{"compound": "MnPtAs", "space_group": "F-43m", "method": "DFT (PBE)", "density [g/cm³]": 9.95, "energy above competing phases [meV/atom]": 178, "cohesive energy [eV/atom]": 4.39, "states at Fermi level [per eV per atom]": 0.28}
{"compound": "CaLaCuS₃", "space_group": "Pmmn", "method": "DFT (r2SCAN)", "formation energy [eV per atom]": -1.9}
{"compound": "TiBAsO₆", "space_group": "P2", "method": "hybrid DFT (HSE06)", "volume [Å³ per atom]": 13}
{"compound": "Y3Mn2As2F7", "space_group": "Immm", "method": "r2SCAN+U", "density [g/cm³]": 4.74}
{"compound": "Y₂HfO₅", "space_group": "Cmcm", "method": "hybrid DFT (HSE06)", "formation energy [eV per atom]": -3.7}
{"compound": "Cs₃FeF₅", "space_group": "C2/c", "method": "r2SCAN+U", "largest atomic moment [μB]": 3.36, "magnetisation [T]": 0.00, "lead of parallel spins over the best other order [meV per magnetic atom]": -14}
{"compound": "Zr₄Ag₃Zn₃Al₆", "space_group": "R32", "system": "no spin", "method": "DFT (r2SCAN)", "density [g/cm³]": 6.27, "cohesive energy [eV/atom]": 3.95, "states at Fermi level [per eV per atom]": 0.43}
{"compound": "Rh3TlPbTe2", "space_group": "R-3m", "method": "DFT (r2SCAN)", "net magnetic moment [μB per atom]": 0.0}
{"compound": "BiCoF₆", "space_group": "P2/c", "method": "r2SCAN+U", "formation energy [eV per atom]": -2.3}
{"compound": "FeSbO4", "space_group": "P-421m", "measured": "FeSbO4 (rutile, P42/mnm): density 6 g/cm³ (powder)", "method": "r2SCAN+U", "density [g/cm³]": 6.03}
{"compound": "TiMn2B4", "space_group": "Immm", "method": "DFT (r2SCAN)", "density [g/cm³]": 5.61, "cohesive energy [eV/atom]": 5.84, "states at Fermi level [per eV per atom]": 0.265}
{"compound": "VSe₄", "space_group": "C2/c", "method": "r2SCAN+rVV10", "density [g/cm³]": 4.79, "energy above competing phases [meV/atom]": 27, "cohesive energy [eV/atom]": 3.64}
{"compound": "CoSi₂O₅", "space_group": "Cccm", "method": "r2SCAN+U", "net magnetic moment [μB per atom]": 0.0}
{"compound": "ScMoB₄", "space_group": "R-3m", "method": "DFT (r2SCAN)", "calculated band gap [eV]": 0.0}
{"compound": "Rb3Sb7", "space_group": "R-3", "method": "r2SCAN+rVV10", "volume [Å³ per atom]": 46}
{"compound": "Nb2Pd2In", "space_group": "P4/mbm", "method": "DFT (r2SCAN)", "formation energy [eV per atom]": -0.2}